Calculated properties

optB88-vdW//rev-vdW-DF2 predicts that Rh(cycloocta-1,5-diene)(C5H5)_ads → Rh(cyclo[CCHCHCHCH])(cycloocta-1,5-diene)_ads + H_ads on the (211) facet of rhodium (cod: 1,5-cyclooctadiene) (remark: the same calculation in rev-vdW-DF2 missed its lab check; an adsorbate's ring lies on the surface, and has nearly left its metal) has an activation energy from the adsorbed reactant of 0.62 eV. r2SCAN+rVV10//rev-vdW-DF2 gives the reaction chd* → cyclo[CH2CHCHCHCHCH]* + H* on Ru(0001) precovered with 1.9 (Cp) per nm² (1.59 nm² cell, chd: 1,3-cyclohexadiene) (remark: the same calculation in rev-vdW-DF2 missed its lab check on clean surfaces' barriers) an activation energy from the adsorbed reactant of 0.11 eV. rev-vdW-DF2 predicts that the conversion of surface-bound HCHO to surface-bound HCO and one H adatom on Ir(111) with acac preadsorbed at an areal density of 3.1 nm⁻² (1.61 nm² cell, acac: acetylacetonate) (remark: this method missed its lab check on clean surfaces' barriers; the layer rearranges into a higher form than its reference, and a lower one may exist; the layer has a lower arrangement that the search missed; the search may have missed a lower arrangement of the layer; the saddle is mainly another motion than the bond's breaking) has an activation energy from the adsorbed reactant of 0.10 eV. optB88-vdW//rev-vdW-DF2 predicts that Si2Cl6(ads) → SiCl2SiCl3(ads) + Cl(ads) on Me-amd-precovered (1.9 nm⁻²) Ni/Si-terminated NiSi(111) (1.54 nm² cell, Me-amd: N,N'-dimethylacetamidinate) (remark: the same calculation in rev-vdW-DF2 missed its lab check on clean surfaces' barriers; the search may have missed a lower arrangement of the layer) has an activation energy from the adsorbed reactant of 0.47 eV and a transition-state energy relative to the gas-phase reactant of -0.45 eV. optB88-vdW//rev-vdW-DF2 gives the dissociation of adsorbed Mo(N(CH3)2)4 into adsorbed Mo(N(CH3)2)3 and adsorbed N(CH3)2 on Mo(321) carrying 13.2 O atoms per nm² (periodic surface cell of 1.67 square nanometres) (remark: the same calculation in rev-vdW-DF2 missed its lab check on clean surfaces' barriers; the layer has a lower arrangement that the search missed) an activation energy from the adsorbed reactant of 0.02 eV and a transition-state energy relative to the gas-phase reactant of -4.54 eV. RPBE//rev-vdW-DF2 predicts that Al(CH3)2Cl* → Al(CH3)2* + Cl* on the Al-terminated RuAl(100) surface with 2.5 acac/nm² preadsorbed (1.61 nm² cell, acac: acetylacetonate) (remark: the saddle has no imaginary mode on a rigid slab) has an activation energy from the adsorbed reactant of 0.87 eV. RPBE//rev-vdW-DF2 predicts that the reaction Al(CH2CHCH2)(N(CH3)2)* → Al(N(CH3)2)* + CH2CHCH2* on Al-terminated NiAl(100) has an activation energy from the adsorbed reactant of 0.79 eV.